First-principles data

TaNiAgZn (space group #99), at 8 GPa by PET-OMat-S (machine-learned potential) → average volume per atom 14.3 A^3/atom
GaAlNP (space group #25) by MACE-MPA-0 (machine-learned potential) → average volume per atom 15.3 A^3/atom